Calculated properties

Within r2SCAN, an O atom (bonded to 1 In, 1 Ga and 1 Zn; 3.63 Å from the defect) at interstitial H (charge -1; as a hydroxyl; nearest metals Zn at 2.5 Å, Ga at 2.8 Å, In at 2.9 Å, Zn at 3.0 Å and Ga at 3.1 Å) in a-InGaZnO$_4$ cooled at a rate of 270 × 10¹² K/s (remark: such values missed their lab check; a learned potential made the glass; metals trap two of the electrons, and in HSE06 such forms are almost never as stable as charge +1; includes a lasting rearrangement of the glass) is found to have a C_Q(¹⁷O) of 4.88 MHz and an asymmetry η$_Q$ of the quadrupole coupling tensor of 0.58.